compound  space group  case  method  fractional contribution of the wave-like channel to κph at T = 300 K from the BTE using a machine-learning potential (MLP) [%]  four-phonon scattering fraction for heat-carrying phonons at 300 K (BTE, MLIP) [%]  phonon mean-free-path at a normalised accumulated thermal conductivity of 0.5 at 300 K (Peierls–Boltzmann equation, ML interatomic potential) [nm]
BiAsO4  I41/amd  temperature: 300  Boltzmann equation in PET-MAD, on a structure that the potential relaxed and DFT didn't  10  12  9.3